Q: What does DFT (PBEsol) give for Mg2P2O7 (dimagnesium diphosphate) (P21/c) (on the lattice of Fe2P2O7)?
A: The direction-averaged hole mass mh (harmonic mean) is 3.419 mₑ.

Q: What does r²SCAN+rVV10 give for In2O3 (indium sesquioxide) (Cmc21) (-1.5% biaxial strain in the (001) plane) (remark: doubtful)?
A: The direction-averaged hole mass mh (harmonic mean) is 1.812 mₑ.

Q: What does SCAN give for KYIn2Cl6 (R3) (+4.5% shear strain between [1-100] and [0001]) (remark: doubtful)?
A: The direction-averaged hole mass mh (harmonic mean) is 4.032 mₑ.

Q: What does DFT (PBEsol) give for KClF6 (R-3m) (+1.6% biaxial strain in the (11-20) plane, other dimensions held) (remark: doubtful)?
A: The direction-averaged hole mass mh (harmonic mean) is 4.647 mₑ.

Q: What does r2SCAN meta-GGA give for Sc2S3 (Fddd) (-1.6% uniaxial strain along [001])?
A: The direction-averaged hole mass mh (harmonic mean) is 0.436 mₑ, the strain energy per atom is 1.970 meV per atom and the uniaxial stress (tension positive) is -1.868 GPa.

Task: estimate the DFT-LDA result for C8H4N2 (P21/c) (remark: doubtful).
Answer: direction-averaged hole mass mh (harmonic mean) 2.362 mₑ

Q: What does MS1 give for Ga3Al2P4As (R3m)?
A: The direction-averaged hole mass mh (harmonic mean) is 0.261 mₑ.

Q: What does DFT (PBEsol) give for SnPb2TeO4Br2 (Amm2) (+2.4% biaxial strain in the (100) plane)?
A: The direction-averaged hole mass mh (harmonic mean) is 1.056 mₑ, the strain energy per atom is 6.445 meV per atom and the mean in-plane stress σ∥ (positive = tensile) is 2.074 GPa.

Q: What does HLE16 give for C16H11N3 (P-1) (at 2 GPa)?
A: The direction-averaged hole mass mh (harmonic mean) is 2.786 mₑ.

Task: estimate the PBEsol+D3 result for MgCd2Se3 (P3m1) (on the lattice of MgCd2S3).
Answer: direction-averaged hole mass mh (harmonic mean) 0.299 mₑ

Q: What does r2SCAN meta-GGA give for AgCu2VSe4 (P-42m)?
A: The direction-averaged hole mass mh (harmonic mean) is 0.646 mₑ, the shear modulus (VRH average) is 16.38 GPa, the VRH Young's modulus is 42.01 GPa, the elastic stiffness constant C11 is 68.12 GPa and the elastic stiffness constant C12 is 17.51 GPa.

Task: estimate the mTASK result for NaScTe2 (P63/mmc).
Answer: direction-averaged hole mass mh (harmonic mean) 0.330 mₑ

Q: What does r²SCAN+D3(BJ) give for TiZr3S4Se4 (P3m1)?
A: The direction-averaged hole mass mh (harmonic mean) is 0.297 mₑ.

Task: estimate the r²SCAN+D3(BJ) result for C10H6S2 (P-1) (remark: doubtful).
Answer: direction-averaged hole mass mh (harmonic mean) 2.804 mₑ

Task: estimate the r2SCAN meta-GGA result for SrTi3O7 (P21/m) (+2% uniaxial strain along [100]).
Answer: direction-averaged hole mass mh (harmonic mean) 2.404 mₑ, strain energy per atom 2.111 meV per atom and uniaxial stress (tension positive) 2.930 GPa

Task: estimate the EV93 result for Rb2TaSBr5 (I4mm) (remark: doubtful).
Answer: direction-averaged hole mass mh (harmonic mean) 1.591 mₑ

Task: estimate the r²SCAN+rVV10+SOC result for C14H24Pb2 (C2/m) (remark: doubtful).
Answer: direction-averaged hole mass mh (harmonic mean) 4.870 mₑ

Q: What does PBEsol+D3(BJ) give for Pb2Cd4Se3Te3 (Cm) (at 3 GPa)?
A: The direction-averaged hole mass mh (harmonic mean) is 0.616 mₑ.

Task: estimate the PBEsol+D3 result for BSe (R-3m) (at 1 GPa).
Answer: direction-averaged hole mass mh (harmonic mean) 0.529 mₑ

Task: estimate the r2SCAN meta-GGA result for MgSn5O6 (P4mm) (+1% biaxial strain in the (001) plane).
Answer: direction-averaged hole mass mh (harmonic mean) 1.402 mₑ

Q: What does HISS give for RbCl2 (I4/mmm) (+3% biaxial strain in the (110) plane, other dimensions held) (remark: doubtful)?
A: The direction-averaged hole mass mh (harmonic mean) is 1.898 mₑ.

Task: estimate the SCAN result for InAl4As4Sb (R3m) (+0.5% biaxial strain in the (0001) plane).
Answer: direction-averaged hole mass mh (harmonic mean) 0.245 mₑ

Q: What does DFT-LDA give for CaGeTe2 (P4/mmm)?
A: The direction-averaged hole mass mh (harmonic mean) is 0.131 mₑ.

Q: What does optB88-vdW give for Al2Se3S2 (Cm) (+1% uniaxial strain along [010])?
A: The direction-averaged hole mass mh (harmonic mean) is 2.530 mₑ.